DFT results

[mBJ] CsK3AuCl3 (Pm-3m, No. 221), -3% biaxial strain in the (111) plane: theoretical band gap Eg = 4.48 eV
[PBEsol] W8Hg (I4/mmm, No. 139), +2.4% uniaxial strain along [001]: atomic volume = 16.3 Å^3/atom